Simulation summary

With DFT (r2SCAN), we obtain for V_Mo-V_Si divacancy in MoSi<sub>2</sub> (I4/mmm) (remark: this method missed its lab check on diffusion in compounds; a lower path may exist; uses lower magnetic states in which it wasn't relaxed; may not be converged with the cell's size) an activation energy for diffusion in the basal plane (formation + migration), stoichiometric crystal at 300 °C of 8.11 eV and a defect formation energy plus migration barrier along the c axis, stoichiometric crystal at 300 °C of 8.90 eV.